Q: What does r²SCAN+rVV10 give for the band of the O-H stretch of OH bonded to Ga and Mo (one mode per cell) at the reacting site before the step O-H* + O-MoO2Cl* → (O)2MoO2* + HCl (earlier: MoO2Cl2 binds at O-H and loses Cl as HCl) on amorphous InGaZnO4 with 6.9 OH per nm² (1.2 nm² cell) (remark: one small patch, and a learned potential made the glass)?
A: The bond length averaged over the stretching bonds is 0.962 Å and the Cartesian interatomic force constant along the bond is 49.9 eV/Å².

Task: estimate the LAK with a full core hole on r²SCAN geometries result for an O atom (neighbours Ga at 1.86 Å (which has 5 O), Ga at 1.87 Å (4 O), Ga at 1.90 Å (5 O); 3.82 Å from the defect) at an O vacancy (charge 0; the missing O was bonded to 3 Ga; nearest metals Ga at 1.5 Å, Ga at 1.8 Å, Ga at 2.1 Å, Ga at 3.2 Å and Ga at 3.5 Å) in amorphous ternary oxide containing indium and gallium in a mole ratio of 1 to 5 (remark: such values missed their lab check; a learned potential made the glass).
Answer: O K-edge absorption onset shift relative to the same atom without the defect 0.45 eV and E_centroid(with defect) − E_centroid(without defect) for the same atom's O K-edge absorption -0.22 eV

Q: What does rev-vdW-DF2 give for the band of the bend of CH bonded to two C and Hf (mixed with the C-C stretch of CH bonded to two C and Hf; the 3rd highest in wavenumber of 6 such; 4 modes per cell) at the reacting site after the step O-H* + HfCp2Cl2 → O-Hf(C5H5)2Cl* + HCl on hydroxylated monoclinic HfO2(-111) with terminal and bridging OH densities of 2.3 and 2.3 nm⁻² respectively (1.3 nm² cell) (remark: such values missed their lab check in r2SCAN+rVV10; the product may have lower forms)?
A: The intensity-weighted band centre (harmonic) is 1063 cm-1.

Task: estimate the RPBE on r²SCAN geometries result for Pd_Ti substitutional defect in amorphous Ti47N33O20 (mean over sites) (remark: not checked against measurements; a learned potential made the glass; other atoms move most in some hops; sites were chosen for an easy hop of the host's atom).
Answer: jump barrier into an adjacent titanium vacancy 0.46 eV